[RPBE ΔSCF on r2SCAN+rVV10 geometries] clean NiAl(110), C atom (in a molecule with no bond to the surface; bonded to 3 C and Ru; one of 2 alike) of intact adsorbed Ru(EtCp)2, coverage 1.08 per nm² (remark: not checked against measurements; the hole is probably overscreened in this small cell): core-level C 1s binding-energy shift (relative to C bonded to 3 C and Ru in gaseous Ru(EtCp)2, after adding the adsorbate-free surface's work function) = -0.56 eV
[r2SCAN ΔSCF on r2SCAN+rVV10 geometries] clean α-Al2O3(0001), C atom (bonded to 3 H and Pt; one of 3 alike) of intact adsorbed Pt(MeCp)Me3, coverage 0.73 per nm² (remark: not checked against measurements): core-level C 1s binding-energy shift (relative to C bonded to 3 H and Pt in gaseous Pt(MeCp)Me3) = 0.15 eV, initial-state part of the C 1s shift (relative to C bonded to 3 H and Pt in gaseous Pt(MeCp)Me3) = 0.83 eV, final-state (screening) part of the C 1s shift (relative to C bonded to 3 H and Pt in gaseous Pt(MeCp)Me3) = -0.68 eV
[RPBE ΔSCF on r2SCAN+rVV10 geometries] adsorbate-free CoSi2(111) cut to expose an intact Si-Co-Si sandwich layer, C atom (bonded to 3 H and C; one of 4 alike) of intact adsorbed Si(OEt)4, coverage 0.91 per nm² (remark: not checked against measurements; the hole is probably overscreened in this small cell): core-level C 1s binding-energy shift (relative to C bonded to 3 H and C in gaseous Si(OEt)4, after adding the adsorbate-free surface's work function) = -0.16 eV
[r2SCAN ΔSCF] alpha-quartz SiO2 in P3221, interstitial C, charge -2, atom: C with 1 O at 1.45 Å and 2 Si at 1.75 Å, part of the defect (remark: such values missed their lab check): C 1s XPS chemical shift vs. C on the Si site (q = 0) = -11.58 eV, initial-state C 1s binding-energy shift with respect to the C_Si defect with charge 0 = -10.43 eV, core-hole screening contribution to the C 1s binding-energy shift with respect to substitutional C_Si with charge 0 = -1.15 eV
[RPBE ΔSCF on r2SCAN+rVV10 geometries] p(2×1)-O/Mo(110) (0.5 ML, threefold hollow), C atom (bonded to 3 H and C; one of 2 alike) of intact adsorbed iPrOH, coverage 0.89 per nm² (remark: not checked against measurements; the hole is probably overscreened in this small cell): core-level C 1s binding-energy shift (relative to C bonded to 3 H and C in gaseous iPrOH, after adding the adsorbate-free surface's work function) = -0.32 eV
[PBEsol ΔSCF on r2SCAN+rVV10 geometries] hexagonal La2O3(0001) hydroxylated to 10.0 OH groups/nm², C atom (in CH3O3S; bonded to 3 H and S) of the adsorbed product of the step OH* + MeSO3H → O3SMe* + H2O, coverage 0.83 per nm² (remark: not checked against measurements; one of several forms of this termination; the surface is metastable, as it has a lower form; the product may have lower forms; a little less sure, as it converged slowly): ΔEB(C 1s) relative to gas-phase MeSO3H (C bound to 3 H and S) = -1.96 eV
[RPBE ΔSCF on r2SCAN+rVV10 geometries] bare Cu(111), C atom (bonded to 3 H and C) of intact adsorbed BuOH, coverage 1.14 per nm² (remark: not checked against measurements; the hole is probably overscreened in this small cell): core-level C 1s binding-energy shift (relative to C bonded to 3 H and C in gaseous BuOH, after adding the adsorbate-free surface's work function) = -1.08 eV
[r2SCAN ΔSCF on r2SCAN+rVV10 geometries] bare a-InGaZnO4 surface, C atom (bonded to 3 H and C; C-C 1.53 Å; 0.6 Å above the adsorbate-free surface's top heavy atom) of intact adsorbed GaEt3, coverage 0.86 per nm² (remark: not checked against measurements; one small patch, and a learned potential made the glass; partly dissociated, with a bond stretched by over 18%; at best metastable, as a reacted form is lower): ΔBE(C 1s) vs. C bonded to 3 H and C in GaEt3(g) = -0.31 eV, initial-state part of the C 1s shift (relative to C bonded to 3 H and C in gaseous GaEt3) = 0.88 eV, final-state (screening) part of the C 1s shift (relative to C bonded to 3 H and C in gaseous GaEt3) = -1.19 eV
[HSE06 ΔSCF on r2SCAN+rVV10 geometries] β-Si3N4 (10-10) surface without adsorbates, C atom (in CH3; bonded to 3 H, and to Si of the surface) of reacted AlMe2Cl (split into CH3Al (on N), CH3 (on Si) and Cl (on Si)), coverage 0.76 per nm² (remark: not checked against measurements; other products may be lower): ΔEB(C 1s) relative to gaseous Me2AlCl (reference C bound to 3 H and Al) = 0.14 eV
[PBEsol ΔSCF on r2SCAN+rVV10 geometries] clean RuAl(110), C atom (in C12H13Ru; bonded to H, 2 C and Ru, and to Ru of the surface) of reacted (benzene)(1,3-cyclohexadiene)ruthenium (split into C12H13Ru (on Al and Ru) and H (on Ru)), coverage 1.00 per nm² (remark: not checked against measurements; other products may be lower): core-level C 1s binding-energy shift (relative to C bonded to H, 2 C and Ru in gaseous Ru(C6H6)(chd), 1.42, 1.43 and 2.13 Å from its heavy neighbours, after adding the adsorbate-free surface's work function) = -0.26 eV
[r2SCAN ΔSCF on r2SCAN+rVV10 geometries] hydroxylated monoclinic HfO2(-111), with 2.3 terminal OH and 2.3 bridging OH per nm², C atom (bonded to 3 H and C) of intact adsorbed Si(nPr)(OMe)3, coverage 0.76 per nm² (remark: not checked against measurements): core-level C 1s binding-energy shift (relative to C bonded to 3 H and C in gaseous Si(nPr)(OMe)3) = -0.62 eV, initial-state part of the C 1s shift (relative to C bonded to 3 H and C in gaseous Si(nPr)(OMe)3) = 0.28 eV, final-state (screening) part of the C 1s shift (relative to C bonded to 3 H and C in gaseous Si(nPr)(OMe)3) = -0.90 eV
[PBEsol ΔSCF on r2SCAN+rVV10 geometries] Si0.5Ge0.5(100) with every Si–Ge dimer saturated by OH (on Si) and H (on Ge), adjacent dimers in a row oppositely oriented, C atom (in CH3; bonded to 3 H, and to Si of the surface) of reacted InMe3 (split into C2H6In (on Ge and O) and CH3 (on Si)), coverage 0.82 per nm² (remark: not checked against measurements; one random arrangement of the alloy; other products may be lower): C 1s BE shift relative to C coordinated to 3 H and one In in trimethylindium (TMI) vapor = -1.15 eV